DFT-LDA predicts that WIr2Ni [P4/mmm] has a lowest Γ-point phonon frequency excluding acoustic modes (imaginary reported as negative) of -29.26 1/cm.
r2SCAN meta-GGA gives MgCdHg3Te5 [#160] a lowest Γ-point phonon frequency excluding acoustic modes (imaginary reported as negative) of 16.13 1/cm.
PET-OMat-S (machine-learned potential) gives PtPd2 [#63] (uniaxial [001] strain of -1.5%) a lowest Γ-point phonon frequency excluding acoustic modes (imaginary reported as negative) of 96.38 1/cm.
r2SCAN+D3(BJ) gives Ga6Se5S [#156] (uniaxial [1-100] strain of +0.8%) a lowest Γ-point phonon frequency excluding acoustic modes (imaginary reported as negative) of 15.48 1/cm.